Simulation summary

Formula, Symmetry, System, Method, Remark, Net spin on the atom (in its Voronoi cell) [electrons]
beta-Si3N4, P63/m, "Ir on Si's site, charge -1, spin 1, about Cs symmetry, nucleus: Ir with 5 N at 1.94 to 2.51 Å, part of the defect and with the most spin", PBEsol on HSE06 geometries, the ground state is unsure, 1.073
monoclinic HfO2, -, "Lu–Ti complex (Lu(Hf)–Ti(Hf)), charge 0, spin 1/2, about C1 symmetry, nucleus: Hf with 7 O at 2.04 to 2.27 Å, 2.27 Å from the atom with the most spin", r²SCAN on HSE06 geometries, -, -0.011
zincblende Si0.5Ge0.5, F-43m, "Ag substitutional on Si (Ag(Si)), an ordered alloy, charge +1, spin 1, about Cs symmetry, nucleus: Si with 4 Ge at 2.40 Å, 5.97 Å from the atom with the most spin, mean of 4 alike", r²SCAN on HSE06 geometries, -, 0.018
A-type La2O3, -, "Sr–vacancy complex (Sr(La)–Vac(O)), charge 0, spin 1/2, on the O site with 6 La at a mean 2.73 Å, about Cs symmetry, nucleus: La with 6 O at 2.30 to 2.71 Å, 4.12 Å from the atom with the most spin, mean of 2 alike", DD-PBE0 on HSE06 geometries, -, 0.118